compound  space group  system  theory  remark  result
hexagonal LaH3O3  -  (0001) surface, 3.8 Å thick layer  HSE06  -  extent of the slab's atomic coordinates along the surface normal 4.073 Å; minimum atomic pair distance r_min 0.956 Å
KTiS2  R3m, no. 160  neutral S vacancy (site 2 of 2), 28-atom cell, μi = μi(pure element)  LDA  doubtful: it includes the strain energy of another functional's geometry  formation enthalpy 3.74 eV
V2CdBr6  -  neutral Br vacancy (next to 3 V) in a sheet, 27-atom cell  LDA  not the ground state  electron affinity 3.98 eV
LaPtSn2  P21/m, no. 11  Zr dopant on a La site (15-fold site), 1/8 substitution  r²SCAN  -  DOS within ~0.4 eV of EF 0.352 states/eV per atom
LiLaGe2  Pnma, no. 62  -  mBEEF  -  calculated band gap 0.00 eV
Au3Ag2  P4/m, no. 83  neutral Ag self-interstitial, 30-atom cell, Au-rich growth conditions  HSE06  doubtful: it includes the strain energy of another functional's geometry  formation enthalpy 3.92 eV
RuZnO4  P2/c, no. 13  (001) surface, 5.0 Å thick layer  r²SCAN  -  DOS within ~0.2 eV of EF 0.680 states/eV per atom
CoPt5Ni6  Immm, no. 71  -  PBEsol  -  aggregate compressional wave velocity VP 5.014 km s⁻¹; transverse elastic wave velocity in the polycrystal 2.594 km s⁻¹; Debye characteristic temperature from elastic data 372.6 K
Hf3Ti2N5  I4/mmm  -  r²SCAN  -  DOS within ~0.4 eV of EF 0.390 states/eV per atom
InGaSb2  Pm  neutral Sb vacancy (site 1 of 6), 24-atom cell  PBEsol  -  calculated HOMO-LUMO energy gap ΔEHL 0.000 eV
UFeAs2  P4/nmm, no. 129  (100) surface, 3.9 Å thick layer  PBEsol  doubtful  vacuum work function 4.46 eV
ordered AlAs0.875Sb0.125  Cm, no. 8  neutral Al self-interstitial, 48-atom cell, μi = μi(pure element)  mBEEF  doubtful: it includes the strain energy of another functional's geometry  formation enthalpy 3.57 eV
In2F3  C2/m, no. 12  (010) surface, 8.6 Å thick layer  PBEsol  -  surface energy per unit area 0.26 J m-2
Ti4C3O  Cmmm, no. 65  -  HSE06  -  DOS within ~0.4 eV of EF 0.241 states/eV per atom
ScRh6Ga5  Cmmm, no. 65  (010) surface, 6.4 Å thick layer  r²SCAN  -  DOS within ~0.2 eV of EF 0.508 states/eV per atom
LaSc5Zn4  P4/mmm, no. 123  (101) surface, 13.1 Å thick layer  r²SCAN  -  surface energy per unit area 1.43 J m-2